Ba2MgF6 (barium magnesium fluoride) [P-3m1] | r2SCAN (remark: without LO-TO splitting) | top zone-centre optical mode: 454 cm^-1